Relaxed structures from a DFT study of Cu on Nb's site at the 1/2⟨111⟩ edge dislocation in Nb (Im-3m)

They can include metastable forms and reference structures, such as a clean host or a free molecule. Learned potentials proposed many of the starting structures, and made any amorphous part.

The defect in the dipole's cell (CuNb413), relaxed in PBEsol with the first 233 atoms held:
414
Lattice="32.6508 0 0 0.5205 27.8185 -2.6723 0 0 8.0168" pbc="T T T"
Nb 3.41 17.716 -1.375
Nb 6.192 17.789 -1.361
Nb 11.879 22.409 -1.353
Nb 14.924 26.809 -1.356
Nb 11.954 26.943 -1.353
Nb 9.033 27.004 -1.351
Nb 8.995 17.804 -1.336
Nb 11.789 17.762 -1.32
Nb 3.279 22.367 -1.34
Nb 6.155 22.422 -1.344
Nb 9.017 22.437 -1.348
Nb 3.171 26.859 -1.346
Nb 6.121 26.969 -1.348
Nb 3.302 5.685 -0.053
Nb 6.39 5.885 -0.086
Nb 30.233 0.993 -0.014
Nb 0.581 1.146 -0.026
Nb 15.481 1.141 0.003
Nb 3.584 1.307 -0.032
Nb 12.477 1.31 0.004
Nb 6.557 1.438 -0.029
Nb 9.505 1.443 -0.002
Nb 21.5 5.403 -0.008
Nb 24.36 5.384 -0.013
Nb 27.224 5.407 -0.016
Nb 18.624 5.462 0.002
Nb 30.104 5.469 -0.021
Nb 0.351 5.561 -0.037
Nb 15.724 5.557 0.021
Nb 12.765 5.692 0.037
Nb 16.091 10.279 -0.03
Nb 32.67 10.267 0.012
Nb 2.693 10.448 0
Nb 13.425 10.468 -0.014
Nb 5.356 10.669 -0.003
Nb 10.761 10.688 -0.009
Nb 8.059 10.792 -0.005
Nb 2.559 15.285 -0.034
Nb 13.566 15.306 0.016
Nb 5.293 15.411 -0.029
Nb 10.831 15.423 0.014
Nb 8.061 15.461 -0.008
Nb 5.227 20.105 -0.019
Nb 8.063 20.132 -0.009
Nb 10.899 20.116 -0.001
Nb 2.25 24.59 0.007
Nb 13.863 24.626 -0.031
Nb 5.172 24.683 -0.001
Nb 8.065 24.728 -0.011
Nb 10.952 24.707 -0.021
Nb 9.659 5.895 0.06
Nb 4.67 8.166 1.25
Nb 7.227 8.385 1.241
Nb 20.5 3.145 1.339
Nb 23.394 3.094 1.328
Nb 26.281 3.11 1.319
Nb 17.57 3.249 1.349
Nb 29.187 3.184 1.31
Nb 32.135 3.3 1.299
Nb 2.482 3.455 1.286
Nb 5.515 3.633 1.29
Nb 8.533 3.694 1.328
Nb 20.587 7.726 1.312
Nb 23.418 7.691 1.316
Nb 26.255 7.699 1.328
Nb 29.085 7.746 1.334
Nb 17.778 7.8 1.318
Nb 31.895 7.833 1.331
Nb 15.009 7.916 1.344
Nb 2.006 7.959 1.305
Nb 1.711 12.812 1.332
Nb 4.395 12.996 1.317
Nb 12.624 12.958 1.338
Nb 7.131 13.103 1.322
Nb 9.905 13.091 1.343
Nb 4.333 17.747 1.3
Nb 7.125 17.8 1.319
Nb 9.928 17.796 1.343
Nb 4.239 22.39 1.33
Nb 7.11 22.431 1.327
Nb 9.97 22.432 1.323
Nb 12.837 22.391 1.317
Nb 1.178 26.762 1.334
Nb 4.16 26.903 1.324
Nb 12.938 26.906 1.319
Nb 7.095 26.991 1.324
Nb 10.002 26.994 1.32
Nb 14.587 3.4 1.363
Nb 11.556 3.588 1.361
Nb 12.324 8.103 1.392
Nb 9.76 8.363 1.449
Nb 12.713 17.734 1.354
Nb 1.583 1.199 2.643
Nb 4.579 1.356 2.639
Nb 7.54 1.46 2.65
Nb 31.067 5.497 2.647
Nb 1.327 5.598 2.631
Nb 4.307 5.744 2.611
Nb 7.445 5.911 2.619
Nb 16.988 10.227 2.637
Nb 3.465 15.334 2.638
Nb 6.213 15.436 2.649
Nb 3.344 20.066 2.65
Nb 11.918 24.685 2.648
Nb 31.23 1.042 2.654
Nb 16.484 1.085 2.673
Nb 13.477 1.254 2.675
Nb 10.491 1.409 2.674
Nb 19.585 5.438 2.669
Nb 22.454 5.392 2.662
Nb 25.314 5.388 2.658
Nb 28.182 5.424 2.655
Nb 16.697 5.521 2.687
Nb 13.761 5.641 2.702
Nb 10.708 5.841 2.738
Nb 0.913 10.322 2.68
Nb 14.311 10.4 2.653
Nb 3.578 10.52 2.668
Nb 11.655 10.622 2.663
Nb 6.257 10.727 2.669
Nb 8.96 10.781 2.669
Nb 11.748 15.392 2.689
Nb 8.987 15.458 2.673
Nb 6.172 20.118 2.656
Nb 9.008 20.131 2.667
Nb 11.842 20.102 2.672
Nb 3.228 24.626 2.676
Nb 6.139 24.705 2.668
Nb 9.026 24.729 2.659
Nb 5.519 8.267 3.889
Nb 21.468 3.121 4.008
Nb 24.356 3.092 3.997
Nb 27.246 3.13 3.988
Nb 18.552 3.208 4.018
Nb 30.165 3.218 3.98
Nb 0.478 3.348 3.967
Nb 15.587 3.345 4.031
Nb 3.492 3.516 3.958
Nb 12.568 3.525 4.036
Nb 6.523 3.672 3.973
Nb 9.539 3.677 4.014
Nb 21.529 7.71 3.985
Nb 24.364 7.689 3.992
Nb 27.2 7.711 4.003
Nb 18.711 7.77 3.987
Nb 30.025 7.771 4.008
Nb 0.172 7.871 3.996
Nb 15.926 7.873 4.006
Nb 2.905 8.016 3.965
Nb 13.208 8.029 4.043
Nb 8.07 8.384 3.988
Nb 2.602 12.876 4
Nb 13.518 12.897 4.004
Nb 5.299 13.046 3.986
Nb 8.057 13.111 4.001
Nb 10.819 13.059 4.019
Nb 5.261 17.772 3.977
Nb 8.06 17.805 4
Nb 10.86 17.782 4.021
Nb 5.198 22.408 4.001
Nb 8.063 22.436 3.999
Nb 10.923 22.423 3.994
Nb 2.176 26.812 4.002
Nb 5.144 26.94 3.997
Nb 13.928 26.86 3.991
Nb 8.065 27.003 3.995
Nb 10.976 26.972 3.992
Nb 10.613 8.295 4.126
Nb 17.484 1.03 5.343
Nb 32.231 1.093 5.322
Nb 14.479 1.197 5.348
Nb 2.585 1.254 5.315
Nb 5.571 1.402 5.312
Nb 11.483 1.362 5.349
Nb 8.523 1.462 5.334
Nb 20.543 5.418 5.339
Nb 23.407 5.386 5.333
Nb 26.268 5.395 5.329
Nb 29.142 5.445 5.326
Nb 32.032 5.528 5.313
Nb 2.31 5.639 5.299
Nb 5.342 5.82 5.266
Nb 15.199 10.337 5.321
Nb 1.804 10.383 5.349
Nb 12.541 10.544 5.335
Nb 4.464 10.599 5.34
Nb 9.86 10.743 5.339
Nb 7.158 10.771 5.339
Nb 4.376 15.377 5.312
Nb 7.136 15.454 5.328
Nb 4.285 20.088 5.324
Nb 7.117 20.128 5.332
Nb 9.954 20.126 5.343
Nb 12.782 20.083 5.344
Nb 4.203 24.656 5.346
Nb 7.102 24.72 5.337
Nb 9.988 24.722 5.328
Nb 12.888 24.658 5.317
Nb 17.661 5.49 5.352
Nb 14.746 5.596 5.37
Nb 11.752 5.76 5.393
Nb 8.58 5.912 5.356
Nb 31.768 10.217 5.36
Nb 9.91 15.445 5.353
Nb 12.66 15.353 5.362
Nb 31.147 3.257 6.648
Nb 1.477 3.4 6.634
Nb 4.504 3.579 6.631
Nb 3.794 8.084 6.621
Nb 6.368 8.347 6.551
Nb 22.432 3.104 6.676
Nb 25.318 3.097 6.667
Nb 19.529 3.174 6.687
Nb 28.215 3.155 6.657
Nb 16.581 3.294 6.699
Nb 13.58 3.459 6.709
Nb 10.547 3.64 6.699
Nb 7.53 3.692 6.659
Nb 19.647 7.746 6.658
Nb 22.473 7.699 6.658
Nb 25.31 7.691 6.669
Nb 28.143 7.726 6.677
Nb 16.848 7.834 6.669
Nb 30.961 7.8 6.679
Nb 1.093 7.912 6.66
Nb 14.101 7.968 6.701
Nb 8.903 8.386 6.742
Nb 14.409 12.833 6.669
Nb 3.497 12.938 6.667
Nb 11.725 13.014 6.689
Nb 6.211 13.083 6.66
Nb 8.982 13.107 6.681
Nb 11.458 8.194 6.768
Nb 25.269 17.067 -1.352
Nb 27.959 17.238 -1.358
Nb 30.629 17.427 -1.368
Nb 0.665 17.586 -1.376
Nb 20.633 22.088 -1.394
Nb 17.655 22.241 -1.384
Nb 14.755 22.34 -1.363
Nb 20.944 26.461 -1.365
Nb 17.936 26.641 -1.362
Nb 22.572 17.115 -1.34
Nb 19.927 17.325 -1.337
Nb 17.252 17.506 -1.331
Nb 14.546 17.657 -1.318
Nb 23.853 21.796 -1.347
Nb 27.122 21.995 -1.291
Nb 30.13 22.17 -1.317
Nb 33.042 22.281 -1.331
Nb 23.896 26.332 -1.348
Nb 26.828 26.39 -1.327
Nb 29.815 26.55 -1.325
Nb 32.827 26.712 -1.334
Nb 21.88 19.611 -0.12
Nb 19.834 24.316 -0.051
Nb 21.446 0.848 -0.003
Nb 24.352 0.806 -0.008
Nb 27.264 0.864 -0.01
Nb 18.487 0.976 -0.003
Nb 24.371 10.02 -0.018
Nb 27.171 10.046 0.003
Nb 18.807 10.143 -0.04
Nb 21.574 10.05 -0.036
Nb 29.943 10.135 0.014
Nb 24.379 14.726 -0.018
Nb 21.635 14.801 -0.025
Nb 27.127 14.788 -0.011
Nb 29.828 14.939 -0.02
Nb 18.939 14.96 -0.01
Nb 16.263 15.139 0.003
Nb 32.508 15.116 -0.028
Cu 24.385 19.254 -0.022
Nb 19.242 19.826 -0.038
Nb 29.527 19.798 0.009
Nb 32.249 19.933 -0.016
Nb 2.404 20.037 -0.024
Nb 16.521 19.961 -0.01
Nb 13.719 20.059 -0.001
Nb 22.882 24.099 -0.042
Nb 25.874 24.086 0.02
Nb 28.919 24.285 0.029
Nb 16.819 24.499 -0.044
Nb 31.936 24.461 0.021
Nb 26.891 19.589 0.088
Nb 23.449 12.373 1.309
Nb 26.221 12.387 1.332
Nb 20.693 12.451 1.299
Nb 28.973 12.479 1.339
Nb 17.981 12.594 1.306
Nb 31.68 12.634 1.338
Nb 15.303 12.773 1.319
Nb 23.495 17.076 1.317
Nb 26.194 17.101 1.305
Nb 20.81 17.26 1.324
Nb 28.844 17.301 1.305
Nb 18.144 17.452 1.339
Nb 31.521 17.48 1.302
Nb 1.577 17.634 1.294
Nb 24.891 21.793 1.31
Nb 21.633 22.016 1.262
Nb 18.629 22.2 1.29
Nb 1.357 22.31 1.337
Nb 15.72 22.312 1.305
Nb 24.868 26.329 1.333
Nb 21.932 26.409 1.312
Nb 27.816 26.436 1.349
Nb 18.939 26.586 1.308
Nb 30.816 26.603 1.344
Nb 15.925 26.757 1.313
Nb 15.459 17.611 1.351
Nb 28.12 22.061 1.367
Nb 31.104 22.21 1.357
Nb 22.724 19.506 2.461
Nb 22.502 10.034 2.641
Nb 19.722 10.101 2.633
Nb 30.722 14.996 2.648
Nb 0.754 15.174 2.642
Nb 20.138 19.754 2.608
Nb 0.536 19.97 2.649
Nb 20.854 24.239 2.63
Nb 17.822 24.441 2.625
Nb 14.843 24.59 2.639
Nb 22.419 0.822 2.669
Nb 25.317 0.813 2.661
Nb 19.48 0.927 2.668
Nb 28.246 0.902 2.66
Nb 25.304 10.019 2.661
Nb 28.099 10.067 2.68
Nb 30.859 10.173 2.686
Nb 22.531 14.733 2.655
Nb 25.295 14.73 2.657
Nb 28.043 14.814 2.663
Nb 19.829 14.897 2.657
Nb 17.154 15.077 2.671
Nb 14.469 15.254 2.685
Nb 25.232 19.406 2.724
Nb 27.759 19.645 2.712
Nb 30.427 19.844 2.675
Nb 17.425 19.925 2.657
Nb 14.653 20.03 2.671
Nb 23.882 24.078 2.652
Nb 26.889 24.153 2.689
Nb 29.926 24.346 2.701
Nb 32.929 24.508 2.687
Nb 22.737 21.909 3.944
Nb 21.607 12.411 3.972
Nb 24.375 12.364 3.99
Nb 27.144 12.403 4.009
Nb 18.879 12.54 3.976
Nb 29.88 12.525 4.012
Nb 16.193 12.71 3.987
Nb 32.575 12.692 4.009
Nb 24.382 17.035 3.99
Nb 21.704 17.181 3.993
Nb 27.064 17.163 3.99
Nb 19.037 17.387 4.006
Nb 29.735 17.361 3.98
Nb 32.413 17.536 3.97
Nb 16.362 17.562 4.02
Nb 2.488 17.677 3.967
Nb 13.635 17.698 4.027
Nb 26.012 21.893 4.042
Nb 19.634 22.142 3.964
Nb 29.122 22.113 4.026
Nb 32.076 22.245 4.016
Nb 2.318 22.341 4.005
Nb 16.684 22.277 3.974
Nb 13.796 22.368 3.987
Nb 22.914 26.363 3.989
Nb 25.849 26.351 4.012
Nb 19.939 26.527 3.978
Nb 28.817 26.497 4.022
Nb 16.93 26.701 3.984
Nb 31.823 26.659 4.014
Nb 23.544 19.413 5.247
Nb 23.386 0.809 5.338
Nb 26.287 0.834 5.333
Nb 20.467 0.884 5.339
Nb 29.235 0.945 5.332
Nb 23.438 10.021 5.319
Nb 26.241 10.032 5.341
Nb 20.646 10.072 5.306
Nb 17.894 10.182 5.308
Nb 23.462 14.734 5.322
Nb 26.229 14.724 5.325
Nb 20.72 14.83 5.32
Nb 28.936 14.878 5.327
Nb 18.046 15.019 5.34
Nb 31.616 15.054 5.319
Nb 1.653 15.233 5.312
Nb 21.017 19.675 5.277
Nb 18.343 19.872 5.313
Nb 31.345 19.897 5.332
Nb 1.469 20.005 5.321
Nb 15.584 19.997 5.342
Nb 24.874 24.072 5.343
Nb 21.866 24.173 5.306
Nb 18.828 24.381 5.292
Nb 15.828 24.546 5.305
Nb 29.026 10.095 5.356
Nb 15.368 15.197 5.353
Nb 28.635 19.725 5.381
Nb 27.9 24.212 5.365
Nb 30.932 24.404 5.368
Nb 1.266 24.552 5.354
Nb 26.05 19.488 5.519
Nb 22.528 12.392 6.648
Nb 19.783 12.492 6.646
Nb 25.299 12.37 6.671
Nb 28.059 12.441 6.684
Nb 30.781 12.577 6.685
Nb 17.084 12.652 6.655
Nb 0.816 12.754 6.679

The defect in the dipole's cell (CuNb413), relaxed in PBEsol with the first 234 atoms held:
414
Lattice="32.6508 0 0 0.5205 27.8185 -2.6723 0 0 8.0168" pbc="T T T"
Nb 6.192 17.789 -1.361
Nb 11.879 22.409 -1.353
Nb 14.924 26.809 -1.356
Nb 11.954 26.943 -1.353
Nb 9.033 27.004 -1.351
Nb 8.995 17.804 -1.336
Nb 11.789 17.762 -1.32
Nb 6.155 22.422 -1.344
Nb 9.017 22.437 -1.348
Nb 3.171 26.859 -1.346
Nb 6.121 26.969 -1.348
Nb 3.302 5.685 -0.053
Nb 6.39 5.885 -0.086
Nb 18.482 0.978 -0.004
Nb 0.581 1.146 -0.026
Nb 15.481 1.141 0.003
Nb 3.584 1.307 -0.032
Nb 12.477 1.31 0.004
Nb 6.557 1.438 -0.029
Nb 9.505 1.443 -0.002
Nb 21.5 5.403 -0.008
Nb 24.36 5.384 -0.013
Nb 27.224 5.407 -0.016
Nb 18.624 5.462 0.002
Nb 30.104 5.469 -0.021
Nb 0.351 5.561 -0.037
Nb 15.724 5.557 0.021
Nb 12.765 5.692 0.037
Nb 16.091 10.279 -0.03
Nb 32.67 10.267 0.012
Nb 2.693 10.448 0
Nb 13.425 10.468 -0.014
Nb 5.356 10.669 -0.003
Nb 10.761 10.688 -0.009
Nb 8.059 10.792 -0.005
Nb 13.566 15.306 0.016
Nb 5.293 15.411 -0.029
Nb 10.831 15.423 0.014
Nb 8.061 15.461 -0.008
Nb 5.227 20.105 -0.019
Nb 8.063 20.132 -0.009
Nb 10.899 20.116 -0.001
Nb 13.72 20.061 -0.001
Nb 13.863 24.626 -0.031
Nb 5.172 24.683 -0.001
Nb 8.065 24.728 -0.011
Nb 10.952 24.707 -0.021
Nb 9.659 5.895 0.06
Nb 4.67 8.166 1.25
Nb 7.227 8.385 1.241
Nb 20.5 3.145 1.339
Nb 23.394 3.094 1.328
Nb 26.281 3.11 1.319
Nb 17.57 3.249 1.349
Nb 29.187 3.184 1.31
Nb 32.135 3.3 1.299
Nb 2.482 3.455 1.286
Nb 5.515 3.633 1.29
Nb 8.533 3.694 1.328
Nb 20.587 7.726 1.312
Nb 23.418 7.691 1.316
Nb 26.255 7.699 1.328
Nb 29.085 7.746 1.334
Nb 17.778 7.8 1.318
Nb 31.895 7.833 1.331
Nb 15.009 7.916 1.344
Nb 2.006 7.959 1.305
Nb 15.299 12.77 1.318
Nb 4.395 12.996 1.317
Nb 12.624 12.958 1.338
Nb 7.131 13.103 1.322
Nb 9.905 13.091 1.343
Nb 4.333 17.747 1.3
Nb 7.125 17.8 1.319
Nb 9.928 17.796 1.343
Nb 4.239 22.39 1.33
Nb 7.11 22.431 1.327
Nb 9.97 22.432 1.323
Nb 12.837 22.391 1.317
Nb 1.178 26.762 1.334
Nb 15.924 26.755 1.314
Nb 4.16 26.903 1.324
Nb 12.938 26.906 1.319
Nb 7.095 26.991 1.324
Nb 10.002 26.994 1.32
Nb 14.587 3.4 1.363
Nb 11.556 3.588 1.361
Nb 12.324 8.103 1.392
Nb 9.76 8.363 1.449
Nb 12.713 17.734 1.354
Nb 1.583 1.199 2.643
Nb 4.579 1.356 2.639
Nb 7.54 1.46 2.65
Nb 31.067 5.497 2.647
Nb 1.327 5.598 2.631
Nb 4.307 5.744 2.611
Nb 7.445 5.911 2.619
Nb 16.988 10.227 2.637
Nb 3.465 15.334 2.638
Nb 6.213 15.436 2.649
Nb 14.843 24.587 2.638
Nb 11.918 24.685 2.648
Nb 31.23 1.042 2.654
Nb 16.484 1.085 2.673
Nb 13.477 1.254 2.675
Nb 10.491 1.409 2.674
Nb 19.585 5.438 2.669
Nb 22.454 5.392 2.662
Nb 25.314 5.388 2.658
Nb 28.182 5.424 2.655
Nb 16.697 5.521 2.687
Nb 13.761 5.641 2.702
Nb 10.708 5.841 2.738
Nb 0.913 10.322 2.68
Nb 14.311 10.4 2.653
Nb 3.578 10.52 2.668
Nb 11.655 10.622 2.663
Nb 6.257 10.727 2.669
Nb 8.96 10.781 2.669
Nb 14.467 15.253 2.684
Nb 11.748 15.392 2.689
Nb 8.987 15.458 2.673
Nb 6.172 20.118 2.656
Nb 9.008 20.131 2.667
Nb 11.842 20.102 2.672
Nb 3.228 24.626 2.676
Nb 6.139 24.705 2.668
Nb 9.026 24.729 2.659
Nb 5.519 8.267 3.889
Nb 21.468 3.121 4.008
Nb 24.356 3.092 3.997
Nb 27.246 3.13 3.988
Nb 18.552 3.208 4.018
Nb 30.165 3.218 3.98
Nb 0.478 3.348 3.967
Nb 15.587 3.345 4.031
Nb 3.492 3.516 3.958
Nb 12.568 3.525 4.036
Nb 6.523 3.672 3.973
Nb 9.539 3.677 4.014
Nb 21.529 7.71 3.985
Nb 24.364 7.689 3.992
Nb 27.2 7.711 4.003
Nb 18.711 7.77 3.987
Nb 30.025 7.771 4.008
Nb 0.172 7.871 3.996
Nb 15.926 7.873 4.006
Nb 2.905 8.016 3.965
Nb 13.208 8.029 4.043
Nb 8.07 8.384 3.988
Nb 2.602 12.876 4
Nb 13.518 12.897 4.004
Nb 5.299 13.046 3.986
Nb 8.057 13.111 4.001
Nb 10.819 13.059 4.019
Nb 13.632 17.699 4.026
Nb 5.261 17.772 3.977
Nb 8.06 17.805 4
Nb 10.86 17.782 4.021
Nb 5.198 22.408 4.001
Nb 8.063 22.436 3.999
Nb 10.923 22.423 3.994
Nb 13.797 22.369 3.985
Nb 2.176 26.812 4.002
Nb 5.144 26.94 3.997
Nb 13.928 26.86 3.991
Nb 8.065 27.003 3.995
Nb 10.976 26.972 3.992
Nb 10.613 8.295 4.126
Nb 17.484 1.03 5.343
Nb 32.231 1.093 5.322
Nb 14.479 1.197 5.348
Nb 2.585 1.254 5.315
Nb 5.571 1.402 5.312
Nb 11.483 1.362 5.349
Nb 8.523 1.462 5.334
Nb 20.543 5.418 5.339
Nb 23.407 5.386 5.333
Nb 26.268 5.395 5.329
Nb 29.142 5.445 5.326
Nb 32.032 5.528 5.313
Nb 2.31 5.639 5.299
Nb 5.342 5.82 5.266
Nb 17.893 10.18 5.306
Nb 15.199 10.337 5.321
Nb 1.804 10.383 5.349
Nb 12.541 10.544 5.335
Nb 4.464 10.599 5.34
Nb 9.86 10.743 5.339
Nb 7.158 10.771 5.339
Nb 4.376 15.377 5.312
Nb 7.136 15.454 5.328
Nb 4.285 20.088 5.324
Nb 7.117 20.128 5.332
Nb 9.954 20.126 5.343
Nb 12.782 20.083 5.344
Nb 4.203 24.656 5.346
Nb 7.102 24.72 5.337
Nb 9.988 24.722 5.328
Nb 12.888 24.658 5.317
Nb 17.661 5.49 5.352
Nb 14.746 5.596 5.37
Nb 11.752 5.76 5.393
Nb 8.58 5.912 5.356
Nb 9.91 15.445 5.353
Nb 12.66 15.353 5.362
Nb 31.147 3.257 6.648
Nb 1.477 3.4 6.634
Nb 4.504 3.579 6.631
Nb 3.794 8.084 6.621
Nb 6.368 8.347 6.551
Nb 22.432 3.104 6.676
Nb 25.318 3.097 6.667
Nb 19.529 3.174 6.687
Nb 28.215 3.155 6.657
Nb 16.581 3.294 6.699
Nb 13.58 3.459 6.709
Nb 10.547 3.64 6.699
Nb 7.53 3.692 6.659
Nb 19.647 7.746 6.658
Nb 22.473 7.699 6.658
Nb 25.31 7.691 6.669
Nb 28.143 7.726 6.677
Nb 16.848 7.834 6.669
Nb 30.961 7.8 6.679
Nb 1.093 7.912 6.66
Nb 14.101 7.968 6.701
Nb 8.903 8.386 6.742
Nb 14.409 12.833 6.669
Nb 3.497 12.938 6.667
Nb 11.725 13.014 6.689
Nb 6.211 13.083 6.66
Nb 8.982 13.107 6.681
Nb 11.458 8.194 6.768
Nb 22.614 17.145 -1.353
Nb 27.973 17.204 -1.353
Nb 30.64 17.414 -1.365
Nb 0.672 17.585 -1.376
Nb 3.409 17.715 -1.376
Nb 23.729 21.881 -1.389
Nb 20.609 22.095 -1.386
Nb 17.65 22.235 -1.375
Nb 14.756 22.338 -1.363
Nb 23.896 26.345 -1.36
Nb 20.93 26.483 -1.37
Nb 17.926 26.648 -1.364
Nb 25.294 17.043 -1.35
Nb 19.937 17.331 -1.343
Nb 17.265 17.51 -1.329
Nb 14.552 17.657 -1.32
Nb 27.004 21.928 -1.296
Nb 30.094 22.156 -1.32
Nb 33.04 22.284 -1.332
Nb 3.278 22.369 -1.342
Nb 26.832 26.372 -1.337
Nb 29.808 26.54 -1.327
Nb 32.819 26.709 -1.335
Nb 24.431 19.412 -0.057
Nb 21.901 19.608 -0.09
Nb 19.818 24.329 -0.055
Nb 24.359 0.806 -0.013
Nb 21.448 0.854 -0.01
Nb 27.265 0.858 -0.016
Nb 30.226 0.987 -0.017
Nb 24.369 10.017 -0.017
Nb 27.17 10.046 0.004
Nb 18.806 10.142 -0.038
Nb 21.571 10.05 -0.034
Nb 29.945 10.127 0.015
Nb 24.38 14.728 -0.015
Nb 27.141 14.749 -0.013
Nb 21.627 14.794 -0.024
Nb 29.839 14.925 -0.016
Nb 18.944 14.964 -0.008
Nb 16.265 15.14 0.004
Nb 32.515 15.109 -0.026
Nb 2.558 15.285 -0.034
Nb 19.257 19.82 -0.041
Nb 29.547 19.778 0.029
Nb 32.272 19.94 -0.017
Nb 2.406 20.04 -0.025
Nb 16.514 19.956 -0.008
Nb 22.855 24.14 -0.038
Nb 25.86 24.087 0
Nb 28.888 24.255 0.02
Nb 16.812 24.498 -0.044
Nb 31.918 24.452 0.02
Nb 2.246 24.592 0.005
Nb 26.949 19.528 0.176
Nb 23.446 12.379 1.313
Nb 26.218 12.382 1.337
Nb 20.692 12.455 1.305
Nb 28.97 12.475 1.346
Nb 17.981 12.597 1.308
Nb 31.68 12.63 1.341
Nb 1.709 12.813 1.332
Nb 23.48 17.087 1.333
Nb 26.18 17.094 1.322
Nb 20.828 17.27 1.333
Nb 28.865 17.288 1.318
Nb 18.156 17.451 1.338
Nb 31.535 17.479 1.303
Nb 1.579 17.633 1.295
Nb 21.622 22.035 1.269
Nb 18.626 22.198 1.284
Nb 1.354 22.317 1.338
Nb 15.717 22.305 1.304
Nb 24.878 26.33 1.32
Nb 21.931 26.423 1.302
Nb 27.815 26.422 1.34
Nb 18.933 26.59 1.307
Nb 30.81 26.597 1.342
Nb 15.459 17.612 1.351
Nb 24.875 21.802 1.356
Nb 28.098 22.033 1.384
Nb 31.098 22.211 1.352
Nb 22.781 19.563 2.542
Nb 22.502 10.035 2.642
Nb 19.724 10.108 2.633
Nb 0.757 15.171 2.643
Nb 20.158 19.772 2.626
Nb 3.344 20.067 2.649
Nb 23.864 24.084 2.631
Nb 20.824 24.268 2.617
Nb 17.806 24.45 2.623
Nb 22.423 0.826 2.664
Nb 25.325 0.813 2.658
Nb 19.478 0.932 2.666
Nb 28.245 0.895 2.658
Nb 25.302 10.023 2.664
Nb 28.097 10.067 2.682
Nb 30.857 10.174 2.688
Nb 25.296 14.73 2.663
Nb 22.545 14.772 2.653
Nb 28.035 14.823 2.666
Nb 19.839 14.909 2.66
Nb 30.729 14.991 2.652
Nb 17.16 15.083 2.671
Cu 25.293 19.262 2.682
Nb 30.449 19.848 2.677
Nb 17.45 19.917 2.656
Nb 0.533 19.975 2.653
Nb 14.656 20.028 2.669
Nb 26.857 24.108 2.693
Nb 29.908 24.331 2.698
Nb 32.921 24.507 2.688
Nb 27.796 19.639 2.752
Nb 22.612 21.98 3.936
Nb 21.605 12.422 3.976
Nb 24.369 12.367 3.991
Nb 27.138 12.406 4.013
Nb 18.881 12.545 3.977
Nb 29.88 12.52 4.015
Nb 16.195 12.714 3.987
Nb 32.576 12.69 4.01
Nb 24.408 17.061 3.991
Nb 27.101 17.136 3.98
Nb 21.716 17.212 3.997
Nb 19.046 17.398 4.008
Nb 29.748 17.354 3.978
Nb 32.43 17.532 3.974
Nb 16.367 17.562 4.019
Nb 2.495 17.677 3.966
Nb 25.9 21.801 4.009
Nb 29.1 22.106 4.037
Nb 19.598 22.157 3.956
Nb 2.319 22.344 4.006
Nb 16.684 22.274 3.971
Nb 32.073 22.251 4.026
Nb 25.849 26.337 4.002
Nb 22.918 26.38 3.979
Nb 19.934 26.537 3.977
Nb 28.805 26.473 4.016
Nb 16.922 26.704 3.983
Nb 31.812 26.652 4.011
Nb 23.625 19.475 5.139
Nb 23.393 0.809 5.336
Nb 26.292 0.828 5.328
Nb 20.465 0.891 5.337
Nb 29.232 0.938 5.329
Nb 23.432 10.025 5.32
Nb 26.235 10.028 5.342
Nb 20.642 10.073 5.307
Nb 23.444 14.717 5.335
Nb 26.212 14.744 5.338
Nb 20.732 14.851 5.328
Nb 28.949 14.855 5.337
Nb 18.05 15.022 5.34
Nb 31.622 15.051 5.321
Nb 1.656 15.229 5.313
Nb 21.046 19.696 5.264
Nb 18.348 19.878 5.321
Nb 31.349 19.892 5.343
Nb 1.472 20.009 5.319
Nb 15.587 19.994 5.339
Nb 24.866 24.071 5.325
Nb 21.842 24.196 5.3
Nb 18.81 24.391 5.293
Nb 15.824 24.547 5.307
Nb 29.022 10.094 5.357
Nb 31.767 10.217 5.358
Nb 15.369 15.2 5.352
Nb 26.13 19.422 5.43
Nb 28.659 19.703 5.372
Nb 27.878 24.188 5.362
Nb 30.915 24.394 5.37
Nb 1.261 24.552 5.355
Nb 19.784 12.497 6.649
Nb 22.523 12.39 6.652
Nb 25.294 12.368 6.673
Nb 28.059 12.43 6.689
Nb 30.783 12.572 6.687
Nb 17.086 12.653 6.656
Nb 0.818 12.75 6.68
